Computed values

1. amorphous SiO2 film surface with an areal OH density of 4.1/nm², bis(tert-butylimido)bis(dimethylamido)molybdenum adsorbed on a full inhibitor layer of trimethoxy(propyl)silane (bound by Si(nPr)(OMe)3 + H* → SiC5H13O2* + CH4O; 2.8 per nm²), 1.45 nm² cell: r2SCAN+rVV10 (remark: one patch of a glass that a learned potential made; the slab has a lower form) smallest separation between an H atom of the molecule and an Si atom of an inhibitor 3.05 angstrom, precursor Mo height relative to the top of the undisturbed layer (highest heavy atom) 2.8 angstrom, net Bader charge of the adsorbed molecule 0.02 e